Computed values

B at the Σ7 (21-30)[0001] symmetric tilt grain boundary in hcp Ru, interstitial, 3.28 solute atoms per nm² | PBEsol + Landauer transport (remark: the same calculation in r2SCAN missed its lab check on pure metals' clean boundaries; the solute changed the boundary's structure; may not be converged) | RA_doped − RA_clean 0.158 fΩ m² | AR 0.738 fΩ m² | average probability of electron reflection 51.8 % | Landauer–Büttiker conductance per unit area 0.7023 ×10¹⁵ S/m²
interstitial O at the asymmetric 61.9° grain boundary (1 -5 5)/(-7 -1 1) (Σ17) in bcc Mo, site ranked 2 of 60 from the most stable by a learned potential, 0.71 solute atoms per nm² | PBEsol + Landauer transport (remark: the same calculation in r2SCAN missed its lab check on pure metals' clean boundaries) | RA_doped − RA_clean 0.052 fΩ m² | AR 0.951 fΩ m² | R̄ (incident from (1 -5 5) grain) 53.0 % | R̄ (incident from (-7 -1 1) grain) 55.3 % | Landauer–Büttiker conductance per unit area 0.5698 ×10¹⁵ S/m²
fcc Rh Σ5 (310)[001] symmetric tilt grain boundary with Ti segregant, substituting for Rh, 4.38 solute atoms per nm² | LAK + Landauer transport (remark: the same calculation in r2SCAN missed its lab check on pure metals' clean boundaries; may not be converged) | RA_doped − RA_clean 0.146 fΩ m² | AR 0.649 fΩ m² | average probability of electron reflection 60.7 % | Landauer–Büttiker conductance per unit area 0.9359 ×10¹⁵ S/m²
fcc Cu Σ5 (210)[001] symmetric tilt grain boundary with W segregant, substituting for Cu, 1.17 solute atoms per nm² | r²SCAN + Landauer transport (remark: this method missed its lab check on pure metals' clean boundaries; may not be converged) | RA_doped − RA_clean 0.326 fΩ m² | AR 0.467 fΩ m² | average probability of electron reflection 35.1 % | Landauer–Büttiker conductance per unit area 0.7513 ×10¹⁵ S/m²
Cu substituting for Ni at the Σ3 (112)[1-10] symmetric tilt grain boundary in CsCl-type NiAl, 1.24 solute atoms per nm² | r²SCAN + Landauer transport (remark: this method missed its lab check on pure metals' clean boundaries; may not be converged) | RA_doped − RA_clean 0.007 fΩ m² | AR 0.297 fΩ m² | average probability of electron reflection 23.8 % | Landauer–Büttiker conductance per unit area 0.7987 ×10¹⁵ S/m²
interstitial O at the Σ7 (321)[-111] symmetric tilt grain boundary in CsCl-type RuAl, 3.0 solute atoms per nm² | PBEsol + Landauer transport (remark: the same calculation in r2SCAN missed its lab check on pure metals' clean boundaries; may not be converged) | RA_doped − RA_clean 0.030 fΩ m² | AR 1.10 fΩ m² | average probability of electron reflection 60.0 % | Landauer–Büttiker conductance per unit area 0.5472 ×10¹⁵ S/m²